DFT results

Formula  Symmetry  Case  Theory  Softest optical mode frequency at q = 0 (negative if unstable) [cm-1]
SiGe4C  P3m1  under 3 GPa  r2SCAN  67.40
SnBe2SiAs4  I-4  (110)-plane biaxial strain: +0.8%  HISS  108.4
GaIrO4  I41md  -  PBEsol  143.1
SeO2  P42/mbc  -  r²SCAN+D3(BJ)  47.67